When primitive tetragonal DyRh4B4 is calculated with DFT-r2SCAN, the unscreened plasma energy of free electrons is 3.72 eV, the least unscreened plasma energy over polarisations is 3.14 eV, the plasmonic quality −ε1/ε2 at 633 nm is 0.02, the sunlight absorbed by an opaque piece is 43 %, the daylight through a 10 nm film is 24 % and the mean interband ε2 from 800 to 2500 nm is 32. We ran r²SCAN+rVV10 on C12H8Br2N2O2Ru [Pc, monoclinic] and found that its hole mass (along c) is 1.9 m_e and its hole mass (along b) is 6.2 m_e. When RuRh3Zn2 [P4/mmm, tetragonal] is calculated with DFT-r2SCAN, the resistivity times mean free path along worst axis is 17.9 ×10⁻¹⁶ Ω m². We ran DFT-r2SCAN on CaCu9Ag2 [R-3m, rhombohedral] and found that its resistivity times mean free path along worst axis is 13.9 ×10⁻¹⁶ Ω m².